Calculated properties

PbSnSeTe in SnS-type monolayer form, Sn and Te up, Pb and Se down, uniform polarization reversal at fixed lattice, at the transition state | r2SCAN+rVV10 (remark: not checked against measurements) | r(Pb–Te) at the 5-coordinate Pb site 2.96 angstrom | min. Pb-Se bond length (Pb CN 5) 3.04 angstrom | max d(Pb-Se) for CN(Pb) = 5 3.27 angstrom | r(Sn–Se) at the 5-coordinate Sn site 2.70 angstrom | min. Sn-Te bond length (Sn CN 5) 3.10 angstrom | max d(Sn-Te) for CN(Sn) = 5 3.22 angstrom